DFT results

With DFT (PBE), we obtain for CoCu2 (Fm-3m) a total magnetic moment per atom of 0.58 μB/atom.
With GFN1-xTB (tight binding), we obtain for NbMoS4 (R3m) a single-crystal elastic constant C33 of 91.52 GPa and a single-crystal elastic constant C44 of 4.29 GPa.
With DFT (PBEsol), we obtain for orthorhombic MgSiN2 (Pna21) (+2% biaxial strain in the (010) plane, other dimensions held) a directionally averaged hole effective mass (harmonic mean) of 1.434 m0, an energy difference ΔE with respect to the unstrained lattice of 10.07 meV atom⁻¹ and an average in-plane stress (σxx + σyy)/2 (tensile > 0) of 7.316 GPa.
With SevenNet-l3i5 (machine-learned potential), we obtain for Ge6SiO8 (P63mc) a volume of 17.1 Å3/atom.
With EAM (force field), we obtain for TaW4 (C2/m) a volume of 16.2 Å3/atom.
Calculations on ordered W0.75Mo0.25SSe (P-6m2) with PBE+D3(BJ) yield a calculated electronic band gap of 0.57 eV.
With PET-OMat-S (machine-learned potential), we obtain for RuNi5Cu2Al8 (Cmmm) a modulus of rigidity (Hill average) of 65.23 GPa, a polycrystalline Young's modulus (Hill) of 171.4 GPa, a Poisson's ratio (Hill) of 0.314, a polycrystalline longitudinal elastic wave velocity vl of 6.267 km/s, a polycrystalline transverse sound velocity of 3.264 km/s and a θD^el of 468.5 K.
Calculations on Ni3Cu (Pmmm) with DFT (PBE) yield a N(E) within ~0.2 eV of EF of 1.440 states/eV per atom, a Fermi velocity averaged over the Fermi surface of 1.959 10⁵ m/s, a spin polarization around the Fermi energy of -74.25 % and a maximum spin magnetic moment on a single atom of 0.628 μ_B.
With SevenNet-l3i5 (machine-learned potential), we obtain for Cu2CdTiSe4 (I-42m) a bulk modulus B of 56 GPa.
Calculations on CeNi2B2C (I4/mmm) with DFT (PBEsol) yield an enthalpy of formation of -0.50 eV atom⁻¹.
Calculations on an isolated sheet of MoSe2 (isotropic in-plane strain of -2%) with MACE-MPA-0+D3(BJ) (machine-learned potential) (remark: without LO-TO splitting) yield a highest phonon wavenumber at q = 0 (without LO–TO splitting) of 342 cm⁻¹.
With DFT (PBEsol), we obtain for NaAsF6 (R-3) an enthalpy of formation of -2.36 eV atom⁻¹.